formula & space group & theory & K 3p orbital occupancy per atom & K 3p-band center vs. VBM (occupied states) [eV] & Cd 4d orbital occupancy per atom & Cd 4d-band center vs. VBM (occupied states) [eV] & V 3d orbital occupancy per atom & V 3d-band center vs. VBM (occupied states) [eV] \\
\hline
KCdVCl6 & Cc & r2SCAN+U+rVV10 & 6.0 & -11.85 & 10 & -7.07 & 3.3 & -1.74 \\